First-principles data

Formula; Case; Method; Remark; Result
freestanding HfO₂ membrane with (101) faces and 8 cation layers, derived from the polar oIII polymorph (Pca2_1); polar axis along c, 4 H₂O adsorbed on each surface per 36 Å² cell; r2SCAN+rVV10; "not checked against measurements; it may have no barrier to the lower form; only metastable"; change from the bulk in the spacing between cation layers 7 and 8 (counted from the polarization's positive face) 2.3 %
freestanding Hf₀.₅Zr₀.₅O₂ membrane with (011) faces and 8 cation layers, derived from the polar oIII polymorph (Pca2_1); polar axis along c, alternating Hf and Zr planes, 2 H₂O adsorbed on each surface and 1 H⁺ transferred from the positive to the negative surface per 37 Å² cell; r2SCAN+rVV10; not checked against measurements; change from the bulk in the spacing between cation layers 7 and 8 (counted from the polarization's positive face) -4.2 %
substrate-free ZrO₂ film 8 cation layers thick, cut parallel to the (011) plane of the non-polar Pbcn crystal; indexed in a 5.0 × 5.6 × 5.2 Å basis, double-sided H₂O adsorption, 3 per side per 38 Å² cell; r2SCAN+rVV10; "not checked against measurements; the Pbcn crystal isn't quite a minimum; sensitive to the arrangement of H"; change from the bulk in the spacing between cation layers 7 and 8 (counted from the face with the higher vacuum level) -1.9 %